Calculated properties

formula & case & theory & remark & band position (harmonic approximation) [1/cm] & anharmonic frequency (Morse estimate) [1/cm] & harmonic frequency of the deuterated isotopologue (D replacing H) [1/cm] \\
\hline
α-cristobalite SiO$_2$(101) with a single-silanol density of 4.9 nm⁻² & band of the O-H stretch of OH bonded to Hf (the lower in wavenumber of 2 such; one mode per cell) at the reacting site after the step Hf-O-H* + SiH(NMe2)3 → Hf-O-SiH(NMe2)2* + HNMe2 (earlier: HfCl4 binds at O-H and loses Cl as HCl, then H2O replaces the grafted group's Cl with OH, releasing HCl (three times)), A$_{cell}$ = 1.6 nm² & r2SCAN+rVV10 & such values missed their lab check in r2SCAN+rVV10; the product may have lower forms & 3814 & 3630 & 2776 \\